Computed values

Compound, Case, Theory, Remark, Log10 of the uptake rate on Mo(110) over that on hydroxylated Si3N4 (400 °C), Log10 of the uptake rate on Mo(110) over that on hydroxylated Si3N4 (550 °C)
bare Mo(110) versus β-Si3N4(0001) with 6.0 OH and 6.0 NH per nm², "initial uptake of MoCl5 after the inhibitor ethanol (100 Pa; a full layer wherever it stays), precursor at 10 Pa", transition-state theory on r2SCAN+rVV10 (no better than guessing on published processes), "this method missed its lab check on sticking probabilities; first steps on ideal surfaces, not a film's selectivity; the slab has a lower form; this approach missed its lab check on selectivity; uptake on Mo(110) is rough; uptake on hydroxylated Si3N4 may be too high", 4.8, 4.7